Simulation summary

1. interstitial O in amorphous In-Ga oxide (In:Ga = 1:5), mean over sites: DD-PBE0 (remark: a learned potential made the glass; not checked against measurements; it may sooner change its charge at most sites; a lower hop is often missed) lowest single-hop barrier (charge 0, the O-O bond passes to another pair of O) 1.54 eV
2. amorphous InGaZnO4 (cooled at 3 K/ps), O atom (bonded to 1 In, 1 Ga and 2 Zn; 3.35 Å from the defect) at interstitial H (charge +1; as a hydroxyl; nearest metals Ga at 2.3 Å, Ga at 2.6 Å, In at 2.8 Å, Zn at 2.9 Å and In at 3.0 Å): HSE06 on r2SCAN geometries (remark: such values missed their lab check; a learned potential made the glass; includes a lasting rearrangement of the glass) ¹⁷O C_Q -2.23 MHz